Computed values

Formula, Symmetry, Case, Method, Remark, Result
rock-salt lithium chloride, -, under biaxial strain of +2% in the (001) plane, GGA-PBE, doubtful, orientationally averaged effective hole mass (harmonic average) 1.198 m_0
CdPb2I6, P3m1, -, PBEsol+D3, -, orientationally averaged effective hole mass (harmonic average) 0.523 m_0
Be2RbBO3F2, R32, -, GGA-PBEsol, doubtful, orientationally averaged effective hole mass (harmonic average) 2.502 m_0
Pb2ZrTiO6 (lead zirconate titanate 50/50), I4mm, under biaxial strain of +1% in the (001) plane, GGA-PBEsol, -, orientationally averaged effective hole mass (harmonic average) 0.512 m_0; energy relative to the unstrained structure 1.790 meV atom⁻¹; average in-plane stress (tensile positive) 2.317 GPa
ZrHfSe4, -, "two-dimensional structure, uniaxial strain εyy = +2.4%, y in-plane and ⊥ shortest lattice vector", GLLB-SC, -, orientationally averaged effective hole mass (harmonic average) 0.211 m_0
Mg2TiGeO6, R3, +1% biaxial strain in the (0001) plane, BLYP, doubtful, orientationally averaged effective hole mass (harmonic average) 1.849 m_0
Zn2MgO3, P63mc, external pressure of 3 GPa, PW91, -, orientationally averaged effective hole mass (harmonic average) 0.709 m_0
In2Ba3O5F2, I4/mmm, -, LDA, -, orientationally averaged effective hole mass (harmonic average) 0.782 m_0